Q: What does transition-state theory on optB88-vdW//r2SCAN+rVV10 give for tetraisopropoxohafnium adsorbed on a full inhibitor layer of (dimethylamino)trimethylsilane (bound by SiMe3(NMe2) + H* → SiC3H9* + C2H7N; 2.8 per nm²) on a-SiO$_2$ slab with 4.1 surface OH per nm² (1.45 nm² of surface per supercell) (remark: not checked against measurements; one patch of a glass that a learned potential made; the slab has a lower form; with estimated vibrations)?
A: The Arrhenius activation energy of molecular desorption (250 °C) is 1.07 eV, the log10 of the rate constant of molecular desorption in s⁻¹ (150 °C) is 7.1, the log10 of the rate constant of molecular desorption in s⁻¹ (250 °C) is 9.6 and the log10 of the rate constant of molecular desorption in s⁻¹ (350 °C) is 11.2.

Q: What does transition-state theory on optB88-vdW//r2SCAN+rVV10 give for bis(ethylcyclopentadienyl)ruthenium adsorbed on a full inhibitor layer of butanal (bound by butanal → C4H7O* + ½ H2; 4.0 per nm²), less one molecule per cell, on bare W(110) surface (1.48 nm² of surface per supercell) (remark: not checked against measurements; with estimated vibrations)?
A: The Arrhenius activation energy of molecular desorption (250 °C) is 0.99 eV, the log10 of the rate constant of molecular desorption in s⁻¹ (150 °C) is 6.4, the log10 of the rate constant of molecular desorption in s⁻¹ (250 °C) is 8.7 and the log10 of the rate constant of molecular desorption in s⁻¹ (350 °C) is 10.2.

Task: estimate the transition-state theory on optB88-vdW//r2SCAN+rVV10 result for (cyclopentadienyl)tris(dimethylamido)hafnium adsorbed on a full inhibitor layer of butylphosphonic acid (bound by BuPO3H2 → PC4H10O3* + ½ H2; 5.7 per nm²) on bare Ru(0001) surface (1.57 nm² of surface per supercell) (remark: not checked against measurements; the reference layer relaxed to a lower form; with estimated vibrations).
Answer: Arrhenius activation energy of molecular desorption (250 °C) 0.87 eV, log10 of the rate constant of molecular desorption in s⁻¹ (150 °C) 8.7, log10 of the rate constant of molecular desorption in s⁻¹ (250 °C) 10.7 and log10 of the rate constant of molecular desorption in s⁻¹ (350 °C) 12.1

Q: What does transition-state theory on rev-vdW-DF2//r2SCAN+rVV10 give for butylphosphonic acid adsorbed on a-Al$_2$O$_3$ slab with 7.2 surface OH per nm² (1.11 nm² of surface per supercell) (remark: not checked against measurements; one patch of a glass that a learned potential made; the slab has a lower form)?
A: The Arrhenius activation energy of molecular desorption (250 °C) is 2.38 eV, the log10 of the rate constant of molecular desorption in s⁻¹ (150 °C) is -6.1, the log10 of the rate constant of molecular desorption in s⁻¹ (250 °C) is -0.7, the log10 of the rate constant of molecular desorption in s⁻¹ (350 °C) is 3.0 and the log10 of the rate constant of molecular desorption in s⁻¹ (450 °C) is 5.6.

Q: What does transition-state theory on r2SCAN+rVV10 give for MoO2Cl2 adsorbed on a full inhibitor layer of acetic acid (bound by AcOH + NH2* → C2H3O2* + NH3; 4.3 per nm²) on amorphous Si3N4 with 4.3 NH2 and 4.3 NH per nm² (1.16 nm² cell) (remark: not checked against measurements; one patch of a glass that a learned potential made; the slab has a lower form; with estimated vibrations)?
A: The Arrhenius activation energy of molecular desorption (400 °C) is 1.01 eV, the log10 of the prefactor of molecular desorption in s⁻¹ (400 °C) is 17.2, the log10 of the rate constant of molecular desorption in s⁻¹ (250 °C) is 7.5, the log10 of the rate constant of molecular desorption in s⁻¹ (400 °C) is 9.7 and the log10 of the rate constant of molecular desorption in s⁻¹ (550 °C) is 11.0.

Task: estimate the transition-state theory on rev-vdW-DF2//r2SCAN+rVV10 result for tetrakis(dimethylamido)hafnium adsorbed on a full inhibitor layer of trimethoxy(propyl)silane (bound by Si(nPr)(OMe)3 + H* → SiC5H13O2* + CH4O; 1.8 per nm²), less one molecule per cell, on TiN(111) surface with a full O monolayer at bulk-continuation N sites, one in three O present as O-H (1.62 nm² of surface per supercell) (remark: not checked against measurements; with estimated vibrations).
Answer: Arrhenius activation energy of molecular desorption (250 °C) 0.79 eV, log10 of the rate constant of molecular desorption in s⁻¹ (150 °C) 9.7, log10 of the rate constant of molecular desorption in s⁻¹ (250 °C) 11.5 and log10 of the rate constant of molecular desorption in s⁻¹ (350 °C) 12.7

Q: What does transition-state theory on r2SCAN+rVV10 give for tricarbonyl(trimethylenemethane)ruthenium adsorbed on a full inhibitor layer of butanethiol (bound by BuSH + OH* → C4H9S* + H2O; 3.1 per nm²), less one molecule per cell, on a-Ta$_2$O$_5$ slab with 4.7 surface OH per nm² (1.27 nm² of surface per supercell) (remark: not checked against measurements; one patch of a glass that a learned potential made; the slab has a lower form; with estimated vibrations)?
A: The Arrhenius activation energy of molecular desorption (250 °C) is 0.86 eV, the log10 of the prefactor of molecular desorption in s⁻¹ (250 °C) is 17.6, the log10 of the rate constant of molecular desorption in s⁻¹ (150 °C) is 7.2, the log10 of the rate constant of molecular desorption in s⁻¹ (250 °C) is 9.2 and the log10 of the rate constant of molecular desorption in s⁻¹ (350 °C) is 10.6.

Task: estimate the transition-state theory on r2SCAN+rVV10 result for MoO2Cl2 adsorbed on a full inhibitor layer of acetylacetone (enol) (bound by Hacac → C5H7O2* + ½ H2; 2.7 per nm²), less one molecule per cell, on bare Cu(111) (1.48 nm² cell) (remark: not checked against measurements; with estimated vibrations).
Answer: Arrhenius activation energy of molecular desorption (400 °C) 1.89 eV, log10 of the prefactor of molecular desorption in s⁻¹ (400 °C) 17.4, log10 of the rate constant of molecular desorption in s⁻¹ (250 °C) -0.8, log10 of the rate constant of molecular desorption in s⁻¹ (400 °C) 3.3 and log10 of the rate constant of molecular desorption in s⁻¹ (550 °C) 5.9

Task: estimate the transition-state theory on optB88-vdW//r2SCAN+rVV10 result for HCOOH adsorbed on a-HfO$_2$ slab with 6.7 surface OH per nm² (1.19 nm² of surface per supercell) (remark: not checked against measurements; one patch of a glass that a learned potential made).
Answer: Arrhenius activation energy of molecular desorption (250 °C) 1.12 eV, log10 of the rate constant of molecular desorption in s⁻¹ (150 °C) 3.9, log10 of the rate constant of molecular desorption in s⁻¹ (250 °C) 6.5, log10 of the rate constant of molecular desorption in s⁻¹ (350 °C) 8.2 and log10 of the rate constant of molecular desorption in s⁻¹ (450 °C) 9.4

Q: What does transition-state theory on optB88-vdW//r2SCAN+rVV10 give for dicarbonyl(methylcyclopentadienyl)(nitrosyl)molybdenum adsorbed on bare Mo(110) surface (1.12 nm² of surface per supercell) (remark: not checked against measurements; the adsorbed molecule has a nearly broken bond)?
A: The Arrhenius activation energy of molecular desorption (250 °C) is 6.00 eV, the log10 of the rate constant of molecular desorption in s⁻¹ (150 °C) is -50.0, the log10 of the rate constant of molecular desorption in s⁻¹ (250 °C) is -36.3, the log10 of the rate constant of molecular desorption in s⁻¹ (350 °C) is -27.0 and the log10 of the rate constant of molecular desorption in s⁻¹ (450 °C) is -20.4.